Within Boltzmann equation in r²SCAN, with Ca's mass set to 87.6, Ca2O8Sn3 in C2/m (temperature: 300, mass of: Ca, mass: 87.6) is found to have a share of the lattice thermal conductivity that is tunnelling between modes at 300 K by the Boltzmann equation in r2SCAN, with one element's mass changed of 2.56 %, a share of the heat-carrying phonons' scattering that is by four-phonon collisions at 300 K by the Boltzmann equation in r2SCAN, with one element's mass changed of 3.3 %, a free path beyond which half of the heat is carried at 300 K by the Boltzmann equation in r2SCAN, with one element's mass changed of 72.2 nm, a lattice thermal conductivity along a at 300 K by the Boltzmann equation in r2SCAN, with one element's mass changed of 7.94 W/(m K), a lattice thermal conductivity along b at 300 K by the Boltzmann equation in r2SCAN, with one element's mass changed of 10.55 W/(m K) and a lattice thermal conductivity along c at 300 K by the Boltzmann equation in r2SCAN, with one element's mass changed of 11.73 W/(m K). PRbSn in P6_3mc was studied in r²SCAN+rVV10, where its net magnetic moment equals 0.00 μB per atom. Y3CuGeSe7 in P63 was studied in an optimally tuned hybrid with spin-orbit coupling, where its computed band gap equals 2.22 eV. Within r2SCAN, the (100) surface of Ca3CdTe4 in P-43m is found to have a surface energy of 0.43 J/m². MnS6Ti2 in P-3m1 was studied in HSE06 (remark: the magnetic order is undecided), where its net magnetic moment equals 0.00 μB per atom. BaSn(BO3)2 in R-3 was studied in Boltzmann equation in the hybrid HSE06, where its share of the lattice thermal conductivity that is tunnelling between modes at 300 K by the Boltzmann equation in HSE06 equals 5.15 %, its ratio of the best direction's lattice thermal conductivity to the worst's at 300 K by the Boltzmann equation in HSE06 equals 2.02, its lattice thermal conductivity in its worst direction at 300 K by the Boltzmann equation in HSE06 equals 2.76 W/(m K), its mean width of the phonons, as a share of their frequency, at 300 K by the Boltzmann equation in HSE06 equals 2.06 % and its mean lattice thermal conductivity in HSE06 at 300 K equals 4.62 W/(m K). Experiment gives it a thermal conductivity of 5.4 W/(m K) (commercial low-temperature co-fired ceramic). Sc2CoGe2 in C2/m was studied in r2SCAN, where its density equals 5.75 g/cm³, its energy above competing phases equals 12 meV/atom, its cohesive energy equals 4.87 eV/atom and its states at Fermi level equals 0.57 per eV per atom. Within r²SCAN, harmonic, hafnium nitride in P6_3/mmc is found to have a top of the phonon spectrum by r2SCAN of 594 cm⁻¹, a lowest phonon among the waves that double the cell (negative if imaginary) by r2SCAN of 53 cm⁻¹ and a ratio of the lowest phonon gap's upper edge to its lower by r2SCAN (1 if there is no gap) of 2.079. Within r²SCAN+rVV10, Al2K3O12P3 in Pna2_1 is found to have a shear modulus of 22 GPa and a Young's modulus of 55 GPa. inverse spinel Cd2SnO4 in Imma was studied in HSE06, where its computed least direct gap equals 1.91 eV, its computed band gap with spin-orbit coupling equals 1.88 eV, its density equals 6.92 g/cm³ and its energy above competing phases equals 22 meV/atom. stannite-type Cu2GeHgTe4 was studied in r2SCAN, where its volume equals 28.7 Å³ per atom. indium arsenide was studied in r2SCAN, where its net magnetic moment equals 0.00 μB per atom.